DFT-PBEsol gives the band of the Hf-N stretch of N bonded to two C, Hf and Ir (mixed with the skeletal bend at N bonded to two C, Hf and Ir; one mode per cell) at the reacting site after the step Hf(NMe2)4 → Hf(NMe2)3* + NMe2* on pristine Ir(111) slab (computational cell 1.0 nm² in area) (remark: the product may have lower forms) a mean length of the stretching bonds of 2.127 Å.
PBEsol ΔSCF on r²SCAN+rVV10 geometries predicts that a Co atom (in C7H5CoO2; bonded to 7 C) of reacted CoCp(CO)2 (turned into C7H7CoNO2 (with NH2 from the slab, on Hf)) on aminated monoclinic HfO2(001), with 3.8 bridging NH2 and 3.8 bridging OH per nm² (coverage 0.95 per nm²) (remark: not checked against measurements; the surface is metastable, as it has a lower form; other products may be lower; less sure for a transition metal in a compound) has a core-level Co 2p3/2 binding-energy shift (relative to Co bonded to 7 C in gaseous CoCp(CO)2) of -2.40 eV.
PBEsol on HSE06 geometries predicts that an O vacancy (charge 0; 0.3 Å into the amorphous ZrO2 from the interface; nearest its centre are Si at 1.4 Å, Zr at 2.0 Å and O at 2.5 Å) in a stack of amorphous ZrO2 on amorphous SiO2 (remark: atoms' shifts narrowly missed their lab check; one small model of the interface) has an initial-state O 1s binding-energy shift caused by the defect (one atom 2.8 Å from the defect's centre) of 0.05 eV, an initial-state O 1s binding-energy shift caused by the defect (one atom 2.9 Å from the defect's centre) of 0.00 eV, an initial-state O 1s binding-energy shift caused by the defect (one atom 3.1 Å from the defect's centre) of -0.03 eV, an initial-state O 1s binding-energy shift caused by the defect (one atom 3.2 Å from the defect's centre) of -0.01 eV, an initial-state Si 2p binding-energy shift caused by the defect (one atom 3.3 Å from the defect's centre) of -0.19 eV and an initial-state Zr 3d binding-energy shift caused by the defect (one atom 3.3 Å from the defect's centre) of -0.09 eV.
DFT-r2SCAN gives a Zn atom (neighbours O at 1.83, 1.89 and 1.94 Å; nearest metal Zn at 2.65 Å; 2.32 Å from the defect) at an O vacancy (charge +2; the missing O was bonded to 2 In and 2 Zn; nearest metals Zn at 2.3 Å, Zn at 2.4 Å, In at 2.4 Å, In at 2.7 Å and Zn at 2.9 Å) in amorphous In-Zn-O with In:Zn = 1:5 (remark: such values missed their lab check; a learned potential made the glass) a quadrupole coupling C_Q of ⁶⁷Zn of 53.9 MHz and a field-gradient asymmetry η of 0.47.
DFT-r2SCAN predicts that Ca on Ga's site next to interstitial H in beta-Ga2O3 (C2/m) (on the Ga site with 6 O neighbours at a mean 2.00 Å, net spin 1 μB at charge +1 and 0 μB at charge 0) (remark: one charge would lose its carrier to a band; this method missed its lab check) has a transition level above valence band (+1/0) of -0.08 eV and a transition level below conduction band (+1/0) of 3.10 eV.
PBEsol on HSE06 geometries predicts that a Zn atom occupying a Zr lattice site (Zn_Zr) in baddeleyite (ZrO₂) (charge -1, spin 1/2, about C1 symmetry, nucleus: Zn with 3 O at 2.00 to 2.05 Å, part of the defect, 2.6 Å from the atom with the most spin) (remark: this charge is never the stable one) has a quadrupole coupling eQVzz/h of ⁶⁷Zn of 21.7 MHz and a net spin on the atom (in its Voronoi cell) of 0.013 electrons.
rev-vdW-DF2 predicts that the band of the O-H stretch of OH bonded to Hf (the 2nd highest in wavenumber of 3 such; one mode per cell) at the reacting site before the step Hf-O-H* + AlMe3 → Hf-O-AlMe2* + CH4 (earlier: HfCl4 binds at O-H and loses Cl as HCl, then H2O replaces the grafted group's Cl with OH, releasing HCl (three times)) on α-cristobalite SiO2(101) with 4.9 single silanols per nm² (1.6 nm² cell) (remark: not checked against measurements) has an infrared intensity (per cell, field normal to the surface) of 0.6 km/mol.
PBEsol on rescaled r²SCAN geometries predicts that a suspended 0.63 nm diameter [100]-oriented nanowire of tetragonal Ru₂Al₃ (I4/mmm, no. 139) (wire stoichiometry Al₄Ru₃, 7 atoms in the 1D unit cell) (remark: not checked against measurements) has an excess energy over the bulk crystal (0 K, surplus atoms referred to Ru metal) of 1.461 eV/atom and an excess energy per nominal surface area (0 K, surplus atoms referred to Ru metal) of 2.72 J/m².
r²SCAN (VASP) predicts that the P vacancy at the coherent twin boundary on (111) in BP (F-43m) (a rotation twin, charge +1, relative to its site in the bulk on the polar fault's lower-energy side) (remark: not checked against measurements; uncertain by about 0.005 eV from the potential step across the fault) has a site energy (1.0 Å from the fault's middle towards the cation face, in hexagonal stacking) of 0.147 eV, a site energy (1.6 Å from the fault's middle towards the anion face, in cubic stacking) of 0.083 eV, a site energy (3.6 Å from the fault's middle towards the cation face, in cubic stacking) of 0.132 eV, a site energy (4.3 Å from the fault's middle towards the anion face, in cubic stacking) of 0.013 eV and a site energy (6.9 Å from the fault's middle towards the anion face, in cubic stacking) of 0.000 eV.
DFT-r2SCAN gives a Ga atom (bonded to 5 O; 2.56 Å from the defect) at an O vacancy with two H 2.1 and 4.1 Å away (charge +2; as one H on metal and a hydroxyl; the missing O was bonded to 1 In and 2 Ga; the metals nearest to the vacant site are Ga at 2.4 Å, In at 2.5 Å, Ga at 2.6 Å, In at 3.2 Å and In at 3.3 Å) in In-Ga-Zn oxide (amorphous, 3:2:1 metal atomic ratio) (remark: such values missed their lab check; a learned potential made the glass) a quadrupole coupling C_Q of ⁷¹Ga of 11.6 MHz and a field-gradient asymmetry η of 0.67.
PBEsol on r²SCAN+rVV10 geometries predicts that a short-circuited Pt(111)/Hf₀.₅Zr₀.₅O₂(111)/Pt(111) capacitor with the film in the ferroelectric Pca2_1 phase (6 cation planes thick, ordered alloy, fcc Pt strained to fit the film, abrupt single-domain model, polarization counted from cubic fluorite, with 1/2 N added for each outermost cation at its top interface, polarized away from the top interface) (remark: the same calculation in HSE06 missed its lab check; an electrode reconstructed) has an electron barrier (interface that the polarization points away from) of 2.51 eV, an electron barrier (interface that the polarization points toward) of 2.11 eV, a hole barrier (interface that the polarization points away from) of 1.47 eV and a hole barrier (interface that the polarization points toward) of 1.87 eV.
rev-vdW-DF2 predicts that a 180°-twisted heterobilayer of SnS₂ atop HfS₂ sliding from the stacking sequence AbC AcB to AbC BaC (sites labeled bottom to top, uppercase for anions and lowercase for cations, strained to the same lattice parameter) (remark: not checked against measurements; this method probably binds layers somewhat too strongly) has an interlayer binding energy (in AbC AcB stacking) of 17.74 meV/Å², a sliding barrier (out of AbC AcB stacking) of 19.87 meV per unit cell, a sliding barrier per area (out of AbC AcB stacking) of 1.727 meV/Å² and a sliding barrier (out of AbC BaC stacking) of 8.44 meV per unit cell.
TASK gives hafnium on the zinc site near the interface of a-HfO₂ on a-InGaZn₄O₇ (4-coordinated site (all O) in amorphous InGaZn₄O₇, 7.0 Å away from interface 1) (remark: one site in one model; shallow levels aren't counted) a stable charge across the gap of amorphous InGaZn4O7 of 2 e.
PBEsol on r²SCAN geometries gives a Pt atom occupying a N lattice site (Pt_N) in trigonal Ta₂N (P3̄1m, no. 162) (most stable of the symmetry-inequivalent sites, chemical-potential limits from the pure elements or the onset of spontaneous vacancies, other compounds neglected) (remark: not checked against measurements) a solution energy (Ta-rich, Pt from bulk Pt) of 4.56 eV and a solution energy (N-rich, Pt from bulk Pt) of 7.74 eV.
DFT-HSE06 gives the Si–Zn complex (Si_As–Zn_Ga) in zinc-blende GaAs (charge -1, spin 1/2, about C3v symmetry, nucleus: As with 4 Ga at 2.45 to 2.46 Å, 8.05 Å from the atom with the most spin, mean of 3 alike) (remark: the isotropic part lacks core polarization; in a test radical the isotropic part was over 25% off the all-electron value) a principal ⁷⁵As hyperfine value (smallest in size) of 4.06 MHz, a principal ⁷⁵As hyperfine value (middle in size) of 4.49 MHz and a principal ⁷⁵As hyperfine value (largest in size) of 18.5 MHz.
DFT-PBEsol predicts that hexagonal ZnO (P6₃mc, no. 186) (WZ structure, constant hydrostatic P = 4 GPa, tension ∥ [21̄1̄0], other σij relaxed, σ and ε referenced to the hydrostatic state at P) (remark: not checked against measurements) has an ideal tensile strength (first peak of the true stress) of 13.4 GPa and an engineering tensile strain at the peak stress of 16.4 %.
HSE06 on r²SCAN geometries predicts that an In atom (bonded to 6 O at 2.09 to 2.32 Å) in amorphous In-Zn-O with In:Zn = 1:2 (no defects, quench #5) (remark: such values missed their lab check, which had only other elements; a learned potential made the glass) has a quadrupole coupling C_Q of ¹¹⁵In of -237 MHz.
DFT (LDA) predicts that (Zn, Zr)-codoped w-GaN with Zn on 16.7% and Zr on 16.7% of cation sites (Ga₃₂Zn₈Zr₈N₄₈ SQS (one configuration), (0001) film strained biaxially by 0%, homogeneous +P to -P or reverse switching through the layered hexagonal structure) (remark: not checked against measurements) has a switching barrier of 358.4 meV per formula unit, an energy of the reversed state relative to the start, with the dopants left in place of -4.7 meV per formula unit and a spontaneous polarization (half the charge switched along c) of 123.2 μC/cm².
optB88-vdW//rev-vdW-DF2 gives the reaction CH3CH2I* → CH3CHI* + H* on Ru(0001) precovered with 5.9 Cl per nm² (1.02 nm² cell) (remark: the same calculation in rev-vdW-DF2 missed its lab check on clean surfaces' barriers; the barrier may be too high, as the path starts above the reactants' lowest state; any barrier to entering the layer is left out) an energy of the transition state relative to the gas-phase reactant of -0.18 eV.
one-shot HSE06 on r²SCAN+rVV10 orbitals and geometries predicts that free-standing GeO₂ in the rutile structure (P42/mnm, (110) slab, thickness = 6 cation layers) (clean surface, 2×1 supercell) (remark: this method missed its lab check; the k-mesh can miss a band edge) has an ionisation energy (from the bulk band edge, mean of both faces) of 9.39 eV.
ωB97M-V/C-PCM//B3LYP-D4 gives the cleavage of the Mo–O bond by H₃PO₄ in water for the MoO₂(OH)-OMoO₂OH cluster model of MoO₃ (pathway with the entering group first bound to the metal, at 1 M etchant with 3 more explicit waters) (remark: this method missed its lab check; the metal has fewer neighbors than in many solids, so may react far more easily than its film; the metal may hold too few waters; ωB97M-V's barriers on metals are below measured ones; forms with a further bridge, which can be much lower, were left out) a Gibbs energy barrier at 25 °C (largest rise from the reactants or any minimum reached first) of 43.4 kJ/mol and a log10 of the Eyring rate per bond in s⁻¹ (25 °C, 1 mol/L of etchant) of 5.2.
DFT-r2SCAN predicts that a P atom occupying a S lattice site (P_S) in sphalerite (ZnS) (charge +3, C1 symmetry, local vibrational mode: the 3rd highest of 4 found about its light atoms, mostly of atoms other than the defect's P, in a phonon gap) (remark: its lab check passed, but had no case like this; the defect has a further local mode, which wasn't calculated; the cell may be too small) has an isotope shift of the harmonic wavenumber (³⁴S in place of ³²S at an S 2.19 Å from the defect's P) of -3.2 cm-1.
DFT-r2SCAN predicts that an O atom (bonded to 3 In and 1 Zn; to 4 In without the defect; 3.98 Å from the defect) at interstitial H (charge +1; as a hydroxyl; nearest metals Zn at 2.3 Å, Zn at 2.5 Å, Zn at 2.8 Å, Ga at 3.1 Å and Zn at 3.1 Å) in amorphous In-Ga-Zn oxide (In:Ga:Zn = 3:1:2) (remark: not checked against measurements; a learned potential made the glass; without the cell's charged background, about 0.2 eV higher per unit of positive charge; with the core hole its sign may differ) has an initial-state O 1s binding-energy shift (relative to its element's mean in the defect-free film) of -0.02 eV and an initial-state O 1s binding-energy shift (relative to the same atom without the defect) of 0.07 eV.
r²SCAN+rVV10//rev-vdW-DF2 gives CHOH on Mo(110) in the presence of preadsorbed EtCp (2.3 ligands/nm²) (slab area 1.75 × 10⁻¹⁴ cm² per cell) (remark: the same calculation in rev-vdW-DF2 missed its lab check on clean surfaces; an adsorbed state may be short-lived; the clean surface's cell may differ in width) a change in adsorption energy from the clean surface (positive if weaker) of 0.20 eV.
HISS predicts that extra H atom at an interstitial site near the amorphous HfO₂/amorphous In₂O₃ interface (d = 0.9 Å from interface 1 into a-In₂O₃, bonding: 1 O (q = +1), 2 In (q = -1), EF = VBM of a-In₂O₃, reference: molecular H₂) (remark: one site in one model; not checked against measurements) has a formation energy (charge +1) of -4.16 eV.
HISS gives the Ca–S complex (Ca_Ga–S_N) in wurtzite GaN (P6₃mc, no. 186) (net spin moment: 1 μB for charge +1, 0 μB for charge 0) (remark: this method missed its lab check) a transition level above valence band (+1/0) of 0.63 eV and a transition level below conduction band (+1/0) of 3.42 eV.
HSE06 (relaxed in HSE06) gives (H₂)_i in amorphous In–Ga–Zn–O (In:Ga:Zn = 4:1:1) (remark: a learned potential made the glass; not checked against measurements) a standard deviation over sites beside voids of the lowest single-hop barrier (charge 0, H2 moves to another place) of 0.68 eV.
PBEsol on HSE06 geometries gives the Be–Mg complex (Be_C–Mg_C) in cubic C (Fd3̄m, no. 227) (charge -1, spin 1/2, about Cs symmetry, nucleus: C with 3 C at 1.49 to 1.50 Å and 1 Mg at 2.01 Å, with the most spin) an isotropic ¹³C hyperfine coupling a of 83.5 MHz, an axial ¹³C hyperfine coupling b (A∥ = a + 2b) of 43.5 MHz and a net spin on the atom (in its Voronoi cell) of 0.373 electrons.
DFT-r2SCAN gives solute Bi atoms in tetragonal CuAl₂ (I4/mcm, no. 140) (chemical-potential range limited by precipitation of the pure elements or by vacancies forming spontaneously, without other compounds as competing phases) (remark: this method missed its lab check; this route is in doubt) an equilibrium activation energy of diffusion by Al vacancies, from its most stable site (Cu-rich) of 1.51 eV and an equilibrium activation energy of diffusion by Al vacancies, from its most stable site (Al-rich) of 1.75 eV.
PBEsol on r²SCAN geometries predicts that the Fe interstitial (Feᵢ) in tetragonal WSi₂ (I4/mmm, no. 139) (remark: not checked against measurements; may not be converged with the cell's size) has a solution energy (against bulk Fe) of 3.14 eV.
r²SCAN on r²SCAN+rVV10 geometries gives the reaction Al-O + CH3OH → Al-OCH3 + H-O of one molecule with one Al-O bond in amorphous LaAlO3 (at the bond with the lowest transition state found) (remark: barely checked against measurements; a learned potential made the glass; probably about 0.2 eV too low, to judge by coupled cluster on molecules; the search is unsure in glasses with a metal; the molecule may have easier ways to react; the attacked bond doesn't fully break) an activation barrier (from the molecule's lowest state beside the bond) of 0.40 eV.
r²SCAN+rVV10 gives m-phase ZrO₂ (P21/c) containing barium at 6.25% and tungsten at 6.25% of all cations (fully relaxed, single Zr₂₈Ba₂W₂O₆₄ SQS) (remark: not checked against measurements) a calculated band gap (counting any defect levels) of 3.07 eV.